{"formula": "NpO4Sr", "sg": "Cmmm, #65", "xc": "r²SCAN", "bulk modulus [GPa]": 103}
{"formula": "GePaSn", "sg": "Cmcm, #63", "xc": "r²SCAN", "mean atomic volume [Å3/atom]": 23.8}
{"formula": "Cu3Ir", "sg": "Pnma, #62", "xc": "r²SCAN", "modulus of rigidity [GPa]": 70, "Young's modulus E [GPa]": 187}
{"formula": "S13Sc2Zr5", "sg": "P-1, #2", "xc": "r²SCAN+rVV10", "bulk modulus [GPa]": 40}